Calculated properties

Within LDA, the (010) surface of Ta2NbCN2 (space group Amm2) (9.2 Å film) is found to have a work function φ of 4.50 eV.

The (0001) surface of ilmenite CoTiO₃ (film 14.0 angstroms in thickness) was studied in GGA-PBE, where its work function φ equals 4.75 eV.

A two-dimensional (2D) nanosheet of WMoVS₆ (space group Cm, #8) (2 ML) was studied in r²SCAN+rVV10, where its work function φ equals 5.96 eV.

The (101) surface of CuO (space group P42/mmc) (5.0 Å film) was studied in PBE+D3(BJ), where its work function φ equals 5.66 eV. As measured, CuO (C2/c) has a work function of 5.34 eV (photoemission).

The (110) surface of NbTe₄ (space group P4/mcc, #124) (film 18.4 angstroms in thickness) was studied in GGA-PBEsol, where its work function φ equals 4.09 eV.

The point defect Bi_{W} (site 1 of 2) in a sheet of W₂MoS₆ (dopant: Bi, 16.7%) was studied in GGA-PBEsol, where its work function φ equals 5.50 eV.

Within GGA-PBE, the (100) surface of CeAsS (space group P4/nmm, #129) (film 5.9 angstroms in thickness) is found to have a work function φ of 3.87 eV.

A two-dimensional (2D) nanosheet of 1T-TiSe₂ (space group P3̄m1, #164) (3 ML) was studied in LDA, where its work function φ equals 5.58 eV.

A sheet of WMoTe4 (space group Pmn21) (2 layers) was studied in revPBE (remark: doubtful), where its work function φ equals 4.38 eV.

Within r²SCAN, the (100) surface of PtNiGeSi (space group P21) (4.9 Å film) is found to have a work function φ of 4.76 eV.

Within r²SCAN, the (010) surface of TaW₃Ag (space group Cm, #8) (film 6.8 angstroms in thickness) is found to have a work function φ of 4.82 eV.

The (100) surface of Cu₂TlTe₂ (space group I4/mmm, #139) (film 7.8 angstroms in thickness) was studied in GGA-PBE, where its work function φ equals 4.84 eV.

The (110) surface of V (space group Im3̄m, #229) (film 4.2 angstroms in thickness) was studied in GGA-PBE, where its work function φ equals 4.65 eV. In experiments on V (Im-3m), the work function is 4.4 eV.

Within rVV10, the (010) surface of In₂GaAsSb₂ (space group Imm2, #44) (film 13.5 angstroms in thickness) (remark: doubtful) is found to have a work function φ of 4.62 eV.

A two-dimensional (2D) nanosheet of MoReS₄ (space group Cm, #8) (1-layer-thick film) was studied in WC, where its work function φ equals 4.54 eV.

The (001) surface of FeB-type HfSi (film 7.9 angstroms in thickness) was studied in revPBE, where its work function φ equals 3.92 eV.